- AgCuO2 (space group C2/m): MACE-MPA-0 (machine-learned potential) (remark: doubtful: it relaxed to a cell whose proportions differ from the given one's by over 8%) relative total energy (Pmmm phase taken as zero) 16.12 meV atom⁻¹